{"formula": "RbAgSO4", "sg": "P31c", "xc": "r2SCAN", "formation energy relative to the convex hull [meV per atom]": 16, "cohesion energy [eV per atom]": 4.06, "density ρ [g/cm^3]": 3.98}
{"formula": "Sr2CoScO5", "sg": "P21", "xc": "r²SCAN+U", "energy separation to the next valence band of the same spin [eV]": 0.00}